r2SCAN+rVV10 gives a random alloy of Cd0.486Zn0.514Te in F-43m a formation energy of -0.52 eV/atom.